- acetylacetonate release MoO(acac)* → MoO* + acac* on molybdenum (321), acac: acetylacetonate: harmonic transition-state theory on RPBE//rev-vdW-DF2 (remark: the barrier may be far too high, as the path may not begin at the reactant's lowest pose; no saddle, as the path falls straight to the products) 200 °C forward rate constant, log10(k/s⁻¹) -0.4, 300 °C forward rate constant, log10(k/s⁻¹) 1.9, 400 °C forward rate constant, log10(k/s⁻¹) 3.5, log₁₀(k_−1/s⁻¹), reverse step, per site with θ = 1 for each reacting adsorbate, T = 300 °C 1.6
- surface reaction RuO₃(OH)* + H* ⟶ RuO₃* + H₂O* on the Ru(0001) slab: harmonic transition-state theory on rev-vdW-DF2 (remark: this method missed its lab check on barriers; a lower path, on which other bonds change too, may exist) log10 of the site-normalized forward rate constant in s⁻¹ at unit coverages, 200 °C -1.8, log10 of the site-normalized forward rate constant in s⁻¹ at unit coverages, 300 °C 1.1, log10 of the site-normalized forward rate constant in s⁻¹ at unit coverages, 400 °C 3.1, log₁₀(k_−1/s⁻¹), reverse step, per site with θ = 1 for each reacting adsorbate, T = 300 °C 1.4